GGA-PBEsol run on NiCo2Fe in I-4m2, (1 0 0) slab, film thickness 5.2 Å finished: specific surface energy = 2.86 J/m²
WC run on ZnGePAs in R3m, (11-20) slab, film thickness 4.0 Å (remark: doubtful: it includes the strain energy of another functional's geometry) finished: specific surface energy = 0.49 J/m²